Simulation summary

Formula; Space group; Functional; Average frequency ω_avg of the polar lattice vibrations [1/cm]
rhombohedral NaBiFeTaO6; R3; derived from displacements and Berry phases for the dielectric response (r2SCAN+U); 160
triclinic La4Gd4Cu4ZrTiO20; P-1; derived from displacements and Berry phases for the dielectric response (r2SCAN+U); 170
monoclinic titanium niobium vanadium oxide TiNbVO6; Pc; derived from displacements and Berry phases for the dielectric response (r2SCAN); 185
rhombohedral SrBiFeTiO6; R3; derived from displacements and Berry phases for the dielectric response (r2SCAN+U); 130